When the reaction Si-O + H2S → Si-SH + H-O of one molecule with one Si-O bond in BPSG with an atomic ratio B:P:Si = 3:2:14 (modeled as Si28B6P4O75) (single reaction site chosen for low E_product, 1.6 Å bond, first shell of attacked Si: 4 O, of leaving O: 1 B and 1 Si, θ(Si–O–B) = 140°) is calculated with r2SCAN+rVV10 (remark: barely checked against measurements; the glass is a bond-switching model; probably about 0.2 eV too low, to judge by coupled cluster on molecules), the transition-state energy (relative to the free gas and the empty glass) is 2.01 eV and the activation barrier (from the molecule's lowest state beside the bond) is 2.40 eV.
We ran r2SCAN+rVV10 on the reaction Ge-S + HCl → Ge-Cl + H-S of one molecule with one Ge-S bond in amorphous GeS2 (lowest found in a search over such bonds) (remark: barely checked against measurements; a learned potential made the glass; probably about 0.2 eV too low, to judge by coupled cluster on molecules; the molecule may have easier ways to react; the attacked bond doesn't fully break) and found that its transition-state energy (relative to the free gas and the empty glass) is -0.12 eV.
We ran PBE0-D3(BJ) on r2SCAN+rVV10 geometries on the reaction Si-H + H2 → Si-H + H2 of one molecule with one Si-H bond in a-SiCN:H with 21 at.% H (modeled as Si46N32C26H28) (for a representative 1.49 Å bond between the Si under attack (bound to 1 H, 2 N, 1 C) and the leaving-group H (bound to 1 Si)) (remark: barely checked against measurements; the glass is a bond-switching model; other bonds change too; this glass's gap and easiest reactions may be those of defects; probably about 0.2 eV too low, to judge by coupled cluster on molecules) and found that its transition-state energy (relative to the free gas and the empty glass) is 2.50 eV and its activation barrier (from the molecule's lowest state beside the bond) is 2.67 eV.
When the etch step O3(g) → O (on 1 S) + O2 (near the surface, with no covalent bond to it) (O3 breaking its O-O bond) on WS2 (monolayer) (lateral cell area of 1.39 nm²) is calculated with HSE06-D3(BJ)//r2SCAN+rVV10 (remark: not checked against measurements; a spin crossing wasn't calculated), the transition-state energy (relative to the separated reactants) is 0.79 eV.
When the reaction Si-O + H2S → Si-SH + H-O of one molecule with one Si-O bond in carbon-bridged OSG (SiCOH) with bridging CH2:O = 1:3 (model Si32C16O48H32) (one typical bond, r = 1.62 Å, θ(Si–O–Si) = 133°, nearest neighbors of attacked Si: 3 O and 1 C, of leaving O: 2 Si) is calculated with r2SCAN+rVV10 (remark: barely checked against measurements; the glass is a bond-switching model; probably about 0.2 eV too low, to judge by coupled cluster on molecules; the attacked bond doesn't fully break), the transition-state energy (relative to the free gas and the empty glass) is 2.26 eV and the activation barrier (from the molecule's lowest state beside the bond) is 2.85 eV.
When the reaction Ti-O + NH3 → Ti-NH2 + H-O of one molecule with one Ti-O bond in vitreous TiSi2O6 (attack at Ti with 4 O nearest neighbors, breaking a typical 1.79 Å bond to O, which has 1 Si and 1 Ti as neighbors and a bond angle of 129°) is calculated with r2SCAN on r2SCAN+rVV10 geometries (remark: barely checked against measurements; a learned potential made the glass; probably about 0.2 eV too low, to judge by coupled cluster on molecules; the search is unsure in glasses with a metal; the attacked bond doesn't fully break), the transition-state energy (relative to the free gas and the empty glass) is 1.28 eV.
We ran r2SCAN+rVV10 on the reaction Si-H* + Co(iPr-amd)2 → Si-Co(iPr-amd)* + HiPr-amd (ligand exchange on a hydrogen-ended surface; iPr-amd = N,N'-diisopropylacetamidinato) on H-saturated Si(100)-(2×1) dimer surface, one H per dimer atom (1.18 nm² slab cell) (remark: not checked against measurements; a structure isn't fully relaxed; crowded by its periodic images) and found that its transition-state energy (relative to the separated reactants) is -0.19 eV.
We ran r2SCAN+rVV10 on the reaction Si-O + H2 → Si-H + H-O of one molecule with one Si-O bond in vitreous Hf2Si2O5N2 (reacting bond Si–O, d = 1.61 Å, one site picked for a low TS, attacked Si: 3 O, 1 N neighbours, leaving O: 1 Si, 1 Hf neighbours at 97° to the bond) (remark: barely checked against measurements; a learned potential made the glass; other bonds change too; probably about 0.2 eV too low, to judge by coupled cluster on molecules; the search is unsure in glasses with a metal; the attacked bond doesn't fully break; a higher saddle may lie on the way) and found that its transition-state energy (relative to the free gas and the empty glass) is 1.26 eV.
When the reaction O-ZnMe* + O3 → O-Zn(OOOMe)* (oxidant's insertion; following O-H* + ZnMe2 → O-ZnMe* + CH4; the grafted Zn is bonded to one O of the surface) on silanol-terminated SiO2(101) in the α-cristobalite structure, α_OH = 4.9 OH/nm² (single silanols only) (1.63 nm² slab cell) is calculated with r2SCAN+rVV10 (remark: not checked against measurements; a spin crossing wasn't calculated; one determinant describes ozone poorly), the transition-state energy (relative to the separated reactants) is -0.82 eV and the reverse barrier is 1.95 eV.
When the reaction Zn-O + NH3 → Zn-NH2 + H-O of one molecule with one Zn-O bond in vitreous ZnSnO3 (minimum over the sampled bonds of this type) is calculated with PBE0-D3(BJ) on r2SCAN+rVV10 geometries (remark: barely checked against measurements; a learned potential made the glass; probably about 0.2 eV too low, to judge by coupled cluster on molecules; the search is unsure in glasses with a metal; the energy may include a settling of the glass; a higher saddle may lie on the way), the transition-state energy (relative to the free gas and the empty glass) is 0.59 eV.
We ran ωB97M-V//r2SCAN+rVV10 on the ligand transfer F* + TiCl4 → Cl* + TiFCl3, which hands Cl to a top Hf atom (originally bonded to 5 F and 3 O; already with 2 Cl in place of as many F; already 2.8 Å from its original site) on fluorinated monoclinic HfO2(-111) surface at a F coverage of 18.3 nm⁻² (lateral cell area of 1.31 nm²) (remark: r2SCAN+rVV10 missed its lab check on barriers; a higher saddle may lie on the way; a lower path may exist; the barrier may be largely the molecule's release from another site; the starting surface has a lower form; the surface is metastable, as it has a lower form) and found that its transition-state energy (relative to the separated reactants) is 0.33 eV and its reverse barrier (from an intermediate) is 0.05 eV.
We ran PBE0-D3(BJ) on r2SCAN+rVV10 geometries on the reaction Si-O + HCl → Si-Cl + H-O of one molecule with one Si-O bond in glassy SiO_x at x = 1.75 (Si40O70 structural model) (a single typical 1.63 Å bond between the attacked Si (bound to 4 O) and the leaving O (bound to 2 Si, bond angle 137°)) (remark: barely checked against measurements; the glass is a bond-switching model; probably about 0.2 eV too low, to judge by coupled cluster on molecules) and found that its transition-state energy (relative to the free gas and the empty glass) is 1.51 eV and its activation barrier (from the molecule's lowest state beside the bond) is 1.74 eV.